Calculated properties

According to ωB97M-V//r2SCAN+rVV10, the reaction Hf* + 4 Cl* + 3 H2(g) → Hf vacancy + HfH3Cl(g) + 3 HCl(g) at a top Hf atom (originally bonded to 4 O and 3 Cl) on Cl-terminated m-HfO2(-111) (9.2 Cl nm⁻²) (lateral cell area of 1.31 nm²) (remark: r2SCAN+rVV10 missed its lab check on which materials etch; includes the strain of a crowded layer; may include a rearrangement of the surface) has an overall reaction energy per atom removed of 7.83 eV.
According to HSE06-D3(BJ)//r2SCAN+rVV10, the reaction Zr* + 4 F* + 3 SiI4(g) → Zr vacancy + ZrFI3(g) + 3 SiFI3(g) at a top Zr atom (originally bonded to 6 F) on β-phase ZrF4(100) (lateral cell area of 1.54 nm²) (remark: r2SCAN+rVV10 missed its lab check on which materials etch) has an overall reaction energy per atom removed of 2.59 eV.
According to RPBE//r2SCAN+rVV10, the etch reaction GaF3(s) + 3 CH3OH(g) → Ga(OCH3)3(g) + 3 HF(g) of bulk solid GaF3 (space group R-3c) (remark: only r2SCAN+rVV10 has a lab check's verdict) has an overall reaction energy per atom removed of 2.12 eV.
At the ωB97M-V//r2SCAN+rVV10 level, the etch reaction NiCl2(s) + NH3(g) → NiCl(NH2)(g) + HCl(g) of bulk solid NiCl2 (space group R-3m) (remark: only r2SCAN+rVV10 has a lab check's verdict) shows an overall reaction energy per atom removed of 3.60 eV.